Simulation summary

r2SCAN with spin-orbit coupling run on Bi1 Cs1 O8 S2 in P-3 finished: valence-band-edge spin splitting calculated with r²SCAN = 0.000 meV, Rashba spin-orbit coupling strength at the top of the valence band in r2SCAN = 0.00 eV Å, CBM spin splitting (r2SCAN) = 0.000 meV, Rashba parameter at the conduction band minimum (r2SCAN) = 0.00 eV Å, r2SCAN VBM valley splitting = 0.000 meV
r2SCAN with spin-orbit coupling run on Li2 S4 Sb1 Y1 in C2 finished: valence-band-edge spin splitting calculated with r²SCAN = 68 meV, Rashba spin-orbit coupling strength at the top of the valence band in r2SCAN = 1.68 eV Å, fraction of the valence-band-edge spin texture along a single axis (r2SCAN) = 97 %, overall single-axis fraction of the VBM spin texture (r2SCAN) = 97 %, CBM spin splitting (r2SCAN) = 238 meV
r2SCAN with spin-orbit coupling run on F2 Hf1 K2 S2 in C2/m finished: valence-band-edge spin splitting calculated with r²SCAN = 0.000 meV, Rashba spin-orbit coupling strength at the top of the valence band in r2SCAN = 0.00 eV Å, CBM spin splitting (r2SCAN) = 0.000 meV, Rashba parameter at the conduction band minimum (r2SCAN) = 0.00 eV Å, r2SCAN VBM valley splitting = 0.000 meV
r2SCAN with spin-orbit coupling run on Ag1 Cd1 Ga1 Te3 in Cm finished: valence-band-edge spin splitting calculated with r²SCAN = 17 meV, Rashba spin-orbit coupling strength at the top of the valence band in r2SCAN = 0.69 eV Å, fraction of the valence-band-edge spin texture along a single axis (r2SCAN) = 75 %, overall single-axis fraction of the VBM spin texture (r2SCAN) = 68 %, CBM spin splitting (r2SCAN) = 9 meV
r2SCAN with spin-orbit coupling run on Ba4 F7 Sb1 Te2 in R3m finished: valence-band-edge spin splitting calculated with r²SCAN = 122 meV, CBM spin splitting (r2SCAN) = 43 meV, Rashba parameter at the conduction band minimum (r2SCAN) = 0.93 eV Å, uniaxial spin fraction at the CB edge (r2SCAN) = 50 %, overall proportion of CBM spin polarization along one axis from r2SCAN = 50 %
r2SCAN with spin-orbit coupling run on Al2 Se4 Te1 in I4/m finished: valence-band-edge spin splitting calculated with r²SCAN = 0.000 meV, Rashba spin-orbit coupling strength at the top of the valence band in r2SCAN = 0.00 eV Å, CBM spin splitting (r2SCAN) = 0.000 meV, Rashba parameter at the conduction band minimum (r2SCAN) = 0.00 eV Å, r2SCAN VBM valley splitting = 0.000 meV
r2SCAN with spin-orbit coupling run on Hg2 Pb1 S2 Se1 in P1 finished: valence-band-edge spin splitting calculated with r²SCAN = 49 meV, CBM spin splitting (r2SCAN) = 155 meV, Rashba parameter at the conduction band minimum (r2SCAN) = 1.45 eV Å, uniaxial spin fraction at the CB edge (r2SCAN) = 99 %, overall proportion of CBM spin polarization along one axis from r2SCAN = 98 %
r2SCAN with spin-orbit coupling run on Bi2 Cl1 I5 in Cm finished: valence-band-edge spin splitting calculated with r²SCAN = 23 meV, Rashba spin-orbit coupling strength at the top of the valence band in r2SCAN = 0.21 eV Å, fraction of the valence-band-edge spin texture along a single axis (r2SCAN) = 56 %, overall single-axis fraction of the VBM spin texture (r2SCAN) = 56 %, CBM spin splitting (r2SCAN) = 1 meV